HSE06-D3(BJ)//r2SCAN+rVV10 predicts that the etch step (*O)SiCl3 + Cl2(g) → *OCl + SiCl4(g) (Cl2 breaking the last Si-O back bond; once the site has reacted with 2 HCl) on α-cristobalite SiO2(101) with 4.9 Cl per nm² (1.63 nm² cell) (remark: r2SCAN+rVV10 missed its lab check on barriers; a lower path may exist) has an E_act (adsorbed reactants → TS) of 3.01 eV, a relative TS energy (separated reactants = 0) of 2.72 eV, a reverse barrier from the adsorbed products of 1.60 eV and an overall activation barrier including desorption (largest uphill energy difference from any state to a later one) of 3.01 eV.